Within HSE, cubic perovskite RbMgF3 [Pm-3m] is found to have a theoretical band gap of 9.43 eV.
Zn2PBr [I-42d] was studied in phonons at Γ and the response to a field (r²SCAN), where its static permittivity, as AMSET was given it equals 12.8 and its polar phonon's effective energy equals 17 meV.
Within r²SCAN, NiAs-type BaO [P63/mmc] is found to have a theoretical band gap of 2.90 eV. When BaO (cubic, Fm-3m) is measured, the band gap is 3.8 eV (300 K).
La3RuAg [Pnma] was studied in r²SCAN+rVV10, where its bulk modulus equals 36 GPa.